DFT results

MoCr4 (I4/m)
functional: r2SCAN meta-GGA
electronic DOS at the Fermi energy: 0.22 per eV per atom

Ga4Au9Ag2 (P-3m1, trigonal)
functional: r2SCAN meta-GGA
⟨q_Bader⟩(Ag): 0.24 e
⟨q_Bader⟩(Au): -0.37 e
⟨q_Bader⟩(Ga): 0.72 e

UScSr2O6 (P21/c, monoclinic)
functional: r2SCAN+U
heat of formation: -3.61 eV per atom

Np3ThCs4Se8 (R-3m, rhombohedral)
functional: r2SCAN+rVV10
Np-projected spin moment magnitude from a calculation with spin-orbit coupling: 3.65 μB
total spin magnetic moment with spin-orbit coupling: 12.49 μB per formula unit

Ca4Sr2Ba3 (C2/m, monoclinic)
functional: r2SCAN meta-GGA
Sr local moment: 0.08 μB

HfNbGaC (P-3m1)
functional: r2SCAN meta-GGA
average Bader volume of Hf: 13.4 Å^3
average Bader volume of Nb: 14.0 Å^3
average Bader volume of Ga: 21.4 Å^3
average Bader volume of C: 12.4 Å^3

RbBBr3 (Pnnm)
functional: r2SCAN+rVV10 shifted to the HSE06 gap
E_onset (direct absorption, α = 1/μm): 5.43 eV
calculated absorption onset relative to the band gap: 0.17 eV
E_onset (direct absorption, α = 10/μm): 5.69 eV
direct absorption coefficient at 589 nm: 0.00 per μm
photovoltaic efficiency limit of a 0.5 μm film from direct optical transitions: 0.0 %

AlBr3·6H2O (R-3c, rhombohedral)
functional: r2SCAN+rVV10
magnitude of C_Q(O): 9.25 MHz
highest zero-field quadrupole resonance frequency of the O nuclei: 2.65 MHz
principal EFG component V_zz at the Br site: -9.73 ×10²¹ V/m²
EFG asymmetry parameter η at the Br site: 0.50
magnitude of C_Q(Br): 72.6 MHz
highest zero-field quadrupole resonance frequency of the Br nuclei: 37.8 MHz

ScCd2NaF8 (Cmmm, orthorhombic)
functional: HSE06 hybrid DFT
calculated energy band gap: 6.60 eV

NiCu2PSe4 (P1, triclinic)
functional: r2SCAN meta-GGA
cell volume per atom: 20.2 Å³/atom

In2Ba4Se2S5 (P4/mbm, tetragonal)
functional: r2SCAN+rVV10
shortest In–S distance: 2.43 Å
shortest In–Se distance: 2.63 Å
shortest Ba–S distance: 3.07 Å

tetragonal Fe2B
functional: r2SCAN meta-GGA
imaginary dielectric function ε_2 (interband only) at 0.5 eV: 53
imaginary dielectric function ε_2 (interband only) at 0.75 eV: 55
imaginary dielectric function ε_2 (interband only) at 1 eV: 34
imaginary dielectric function ε_2 (interband only) at 1.25 eV: 29
imaginary dielectric function ε_2 (interband only) at 1.5 eV: 27
imaginary dielectric function ε_2 (interband only) at 2 eV: 21